Computed values

Q: What does GLLB-SC give for willemite-II Si3N4 in I-43d (-4.5% biaxial strain in the (110) plane, other dimensions held) (remark: doubtful)?
A: The direction-averaged hole mass mh (harmonic mean) is 1.465 m_e.

Q: What does DFT-PBE give for AuScAg₂ in Fm3̄m, No. 225?
A: The cell volume per atom is 18.5 Å3/atom.